Computed values

## AlInO3 (R3c)
SevenNet-l3i5 (machine-learned potential) results
B_0: 167 GPa

## Hg7RbK (P3m1)
MACE-MPA-0 (machine-learned potential) results
B_0: 10 GPa

## Bi3AsSe6 (Cm)
MACE-MPA-0+D3(BJ) (machine-learned potential) results
B_0: 35 GPa

## NiMnAs2O6 (R3m)
DFT (PBEsol) results
B_0: 106 GPa

## bcc Mg
MEAM (force field) results
B_0: 37 GPa
lab value: Mg (hcp, P63/mmc): bulk modulus 35.4 GPa (polycrystal)

## Hf2SrBaO6 (Amm2)
DFT (PBEsol) results
B_0: 157 GPa

## InAl3AsSb3 (R3m)
PET-OMat-S (machine-learned potential) results
B_0: 49 GPa

## SnIn4GeSi2O14 (Cm)
SevenNet-l3i5 (machine-learned potential) results
B_0: 112 GPa

## W3GeSi5 (Fmm2)
PET-OMAD-S (machine-learned potential) results
B_0: 210 GPa

## InNi4Sb (P-6m2)
PET-OMat-S (machine-learned potential) results
B_0: 144 GPa

## CdMg2ZnO4 (Pm)
DFT (PBEsol) results
B_0: 121 GPa

## Cs4PBr (R-3m)
PET-OMat-S (machine-learned potential) results
B_0: 7 GPa